Simulation summary

Calculations on holes in Rb2ZnI4 (P21/m, No. 11) with HSE06+SOC yield a maximum power factor per unit relaxation time (PF/τ) at 300 K of 6.3 ×10¹⁰ W/(m K² s), a maximum power factor per unit relaxation time (PF/τ) at 600 K of 16 ×10¹⁰ W/(m K² s) and a maximum power factor per unit relaxation time (PF/τ) at 900 K of 20 ×10¹⁰ W/(m K² s).
With HSE06+SOC, we obtain for holes in monoclinic Cu2SiS3 (Cc, No. 9) a largest ratio of power factor to scattering time at 300 K with a thermopower of at least 100 μV/K in magnitude of 4.6 ×10¹⁰ W/(m K² s).
With r2SCAN+SOC, we obtain for holes in InAlTeO6 (P-31c) (remark: The holes are so heavy that they may hop rather than move in bands, which the calculation assumes) a maximum power factor per unit relaxation time (PF/τ) at 300 K of 22 ×10¹⁰ W/(m K² s), a maximum power factor per unit relaxation time (PF/τ) at 600 K of 30 ×10¹⁰ W/(m K² s) and a maximum power factor per unit relaxation time (PF/τ) at 900 K of 33 ×10¹⁰ W/(m K² s).
With HSE06 hybrid DFT, we obtain for electrons in HoH3 (P-3c1, No. 165) a maximum power factor per unit relaxation time (PF/τ) at 300 K of 2.7 ×10¹⁰ W/(m K² s), a maximum power factor per unit relaxation time (PF/τ) at 600 K of 7.4 ×10¹⁰ W/(m K² s) and a maximum power factor per unit relaxation time (PF/τ) at 900 K of 13 ×10¹⁰ W/(m K² s).